Simulation summary

Fe12Ir2AlSn (P2/m) / r²SCAN / formation enthalpy: -0.08 eV per atom
B20 NiSi / WC / electronic density of states near the Fermi level (within about 0.4 eV): 0.357 states/eV per atom